Calculated properties

[r²SCAN] Sr3ScInSb4 (C2): calculated least direct gap = 1.17 eV
[r²SCAN] ThZr5Ni2 (P2_1/m): shear modulus = 31 GPa, Young's modulus = 83 GPa
[r²SCAN] Cu11O6 (P2_1/c): net magnetic moment = 0.0 μB per atom
[r2SCAN+U] Li3MnNb3O7 (P3m1): density = 5.59 g/cm³, energy above competing phases = 38 meV/atom
[r²SCAN] Ga3WN5 (Cmc2_1): volume = 14 Å³ per atom
[r²SCAN] Hf4CoC2(0 0 1) surface (Cmcm): surface energy = 2.3 J/m²
[r²SCAN] Cr2W2O9 (Pmmn): density = 5.80 g/cm³, energy above competing phases = 163 meV/atom, cohesive energy = 5.94 eV/atom
[r2SCAN+rVV10] Ca2SBr2 (Pnma): density = 3.52 g/cm³, energy above competing phases = 90 meV/atom, cohesive energy = 4.38 eV/atom
[r2SCAN+DMFT at 600 K with a fixed double counting, paramagnetic] Fe2Ni3Zn (Cmmm), double counting: fixed, bands: r2scan, kelvin: 600: paramagnet's gap by DMFT = 0.0 eV, paramagnet's largest lasting local moment along one axis by DMFT = 2.30 μB, largest instantaneous local moment along one axis by DMFT = 2.59 μB
[r²SCAN] Ga2V2S5 (R3m): bulk modulus = 32 GPa
[r2SCAN+DMFT at 600 K with a fixed double counting] Cu2Se3 (Fdd2): magnetic ions' share of the states at the poorer edge of the gap by DMFT, taken as 0 if there is no gap or a wide band sets it = 0.00 %
[r²SCAN] AgCuAl2O4 (P-6m2): shear modulus = 72 GPa, Young's modulus = 190 GPa
[GGA-PBEsol] Mo2Mn3Si (P6_3/mmc): shear modulus = 118 GPa, Young's modulus = 308 GPa
[derived from the RPA on formation and cohesion (on r2SCAN's orbitals)] lithium hafnate (C2/c): formation energy per O atom by the RPA = -6.05 eV
[r²SCAN] Cu4Mg3Fe2Al8Te20 (I-42m): formation energy = -0.5 eV per atom
[r²SCAN] MgHf2Ta4N8H2 (P-3m1): net magnetic moment = 0.0 μB per atom